Al$_{5}$As$_{6}$Ga (Pmm2), selenium substitutional on arsenic ($\mathrm{Se_{As}}$) (site 3 of 4), 1/24 substitution; PET-OMat-S (machine-learned potential); ΔE$_{sub}$: -0.29 eV
ordered Si$_{2}$Ge$_{0.5}$Sn$_{0.5}$C (Pm); PBEsol; volume per atom: 16.3 Å^3/atom
bismuth(III) phosphate (Cmcm), (100) facet, 10.5 Å thick film; HSE06@PBE; calculated direct gap E$_{g}$,dir: 4.974 eV
InGaAlP3 (P3m1); PET-MAD-S 1.6 (machine-learned potential); frequency of the lowest Γ-point optical mode (negative values denote imaginary frequencies): 58.63 1/cm